First-principles data

DFT-r2SCAN run on Cu2Pt3Sc2 (C2/m) finished: unscreened plasma energy of free electrons = 4.88 eV, least unscreened plasma energy over polarisations = 4.07 eV, lowest plasmon = 11.10 eV, plasmonic quality −ε1/ε2 at 633 nm = 0.33, sunlight absorbed by an opaque piece = 41 %, daylight through a 10 nm film = 30 %
DFT-r2SCAN run on Ge4IrLa2Ni3 (P4mm) finished: unscreened plasma energy of free electrons = 4.03 eV, least unscreened plasma energy over polarisations = 2.57 eV, lowest plasmon = 15.41 eV, plasmonic quality −ε1/ε2 at 633 nm = 0.23, sunlight absorbed by an opaque piece = 42 %, daylight through a 10 nm film = 36 %
DFT-r2SCAN run on AgAu5Pd4 (P4/mmm) finished: unscreened plasma energy of free electrons = 5.61 eV, least unscreened plasma energy over polarisations = 5.36 eV, plasmonic quality −ε1/ε2 at 633 nm = 0.61, sunlight absorbed by an opaque piece = 34 %, daylight through a 10 nm film = 30 %, width of hyperbolic range = 0.00 eV
DFT-r2SCAN run on Hf2TaAl (P4/mmm) finished: unscreened plasma energy of free electrons = 4.57 eV, least unscreened plasma energy over polarisations = 3.13 eV, lowest plasmon = 18.70 eV, sunlight absorbed by an opaque piece = 45 %, daylight through a 10 nm film = 25 %, width of hyperbolic range = 0.00 eV
DFT-r2SCAN run on Pr3Tl5 (Cmcm) finished: unscreened plasma energy of free electrons = 2.65 eV, least unscreened plasma energy over polarisations = 2.41 eV, lowest plasmon = 11.13 eV, plasmonic quality −ε1/ε2 at 633 nm = 0.02, sunlight absorbed by an opaque piece = 41 %, daylight through a 10 nm film = 21 %
DFT-r2SCAN run on Ga2LaNiRh (P4/nmm) finished: unscreened plasma energy of free electrons = 4.50 eV, least unscreened plasma energy over polarisations = 3.17 eV, lowest plasmon = 13.35 eV, plasmonic quality −ε1/ε2 at 633 nm = 0.24, sunlight absorbed by an opaque piece = 37 %, daylight through a 10 nm film = 26 %
DFT-r2SCAN run on Cu2ScY (Amm2) finished: unscreened plasma energy of free electrons = 3.57 eV, least unscreened plasma energy over polarisations = 3.12 eV, lowest plasmon = 12.78 eV, plasmonic quality −ε1/ε2 at 633 nm = 0.88, sunlight absorbed by an opaque piece = 39 %, daylight through a 10 nm film = 44 %
DFT-r2SCAN run on BaIn2Pd4 (I4/mcm) finished: unscreened plasma energy of free electrons = 4.03 eV, least unscreened plasma energy over polarisations = 3.60 eV, lowest plasmon = 18.25 eV, plasmonic quality −ε1/ε2 at 633 nm = 0.32, sunlight absorbed by an opaque piece = 41 %, daylight through a 10 nm film = 36 %
DFT-r2SCAN run on HfMg (R-3m) finished: unscreened plasma energy of free electrons = 3.90 eV, least unscreened plasma energy over polarisations = 2.75 eV, lowest plasmon = 14.73 eV, plasmonic quality −ε1/ε2 at 633 nm = 0.03, sunlight absorbed by an opaque piece = 37 %, daylight through a 10 nm film = 16 %
DFT-r2SCAN run on Cu2ZnZr2 (P4/mbm) finished: unscreened plasma energy of free electrons = 2.99 eV, least unscreened plasma energy over polarisations = 2.14 eV, lowest plasmon = 7.64 eV, sunlight absorbed by an opaque piece = 43 %, daylight through a 10 nm film = 22 %, width of hyperbolic range = 0.00 eV
DFT-r2SCAN run on AuPdV (I4mm) finished: unscreened plasma energy of free electrons = 2.95 eV, least unscreened plasma energy over polarisations = 2.85 eV, sunlight absorbed by an opaque piece = 38 %, daylight through a 10 nm film = 21 %, width of hyperbolic range = 0.00 eV, mean interband ε2 from 800 to 2500 nm = 52
DFT-r2SCAN run on Au2In3La3 (P-62m) finished: unscreened plasma energy of free electrons = 3.58 eV, least unscreened plasma energy over polarisations = 2.98 eV, lowest plasmon = 12.06 eV, plasmonic quality −ε1/ε2 at 633 nm = 0.45, sunlight absorbed by an opaque piece = 38 %, daylight through a 10 nm film = 30 %